First-principles data

Calculations on K2AgF4 (space group #14) with r²SCAN shifted to the HSE06 gap yield a direct-transition absorption onset at α = 1 × 10⁴ cm⁻¹ of 3.54 eV, a calculated energy difference ΔE (absorption onset minus band gap) of 0.54 eV, a direct-transition absorption onset at α = 10 × 10⁴ cm⁻¹ of 5.12 eV, a direct absorption coefficient at 589 nm of 0.00 per μm and an ideal solar conversion efficiency of a 0.5 micron thick PV cell without phonon-assisted absorption of 0.9 %. Calculations on Tl4Nd3BiS8 (space group #166) with r²SCAN+rVV10 yield a volume of 27.4 A^3/atom.